Computed values

DFT (r2SCAN) gives AlInSc<sub>2</sub>N<sub>4</sub> (P3m1) (P = 4 GPa) (remark: doubtful: the cell's symmetry or starting geometry may have kept it from a lower structure) a volume of 13 Å³ per atom.
DFT (r2SCAN) gives Al<sub>2</sub>W<sub>2</sub>S<sub>5</sub>O<sub>3</sub> (Imm2) a volume of 15 Å³ per atom.